Calculated properties

Nb2Mg4O9 (space group P-3c1, No. 165), gap: G0W0 by the Bethe-Salpeter equation (on r2SCAN's bands) → S1 exciton binding energy (BSE) 1.189 eV, E(first bright exciton) − E(S1) 152 meV, offset above S1 of the lowest singlet exciton that is not optically dark 35 meV, total oscillator strength of the lowest bright exciton 0.19 per nm³, polarization-maximized oscillator strength of the lowest bright excitonic transition 0.3 per nm³, singlet–triplet energy gap ΔEST 187.0 meV